According to r2SCAN+rVV10//rev-vdW-DF2, H2 adsorbed on Al-terminated θ-CuAl2(001) precovered with 2.7 (Cp) per nm² (lateral cell area: 1.83 nm²) (remark: the same calculation in rev-vdW-DF2 missed its lab check on clean surfaces) has an adsorption energy (negative if bound) of -0.06 eV.